Calculations on the initial uptake of bis(ethylcyclopentadienyl)ruthenium after the inhibitor butanal (100 Pa; a layer with a one-molecule gap in each cell wherever it stays) on bare Ru(0001) surface relative to amorphous TiO2 with 4.1 OH nm⁻² (at 10 Pa precursor) with transition-state theory on rev-vdW-DF2//r²SCAN+rVV10 (no better than guessing on published processes) (remark: this method missed its lab check on sticking probabilities; first steps on ideal surfaces, not a film's selectivity; one patch of a glass that a learned potential made; this approach missed its lab check on selectivity; uptake on Ru(0001) may be too high; uptake on TiO2 is rough) yield a log10(R_Ru(0001)/R_TiO2) for uptake at 150 °C of 14.1, a log10(R_Ru(0001)/R_TiO2) for uptake at 250 °C of 11.1 and a log10(R_Ru(0001)/R_TiO2) for uptake at 350 °C of 9.0.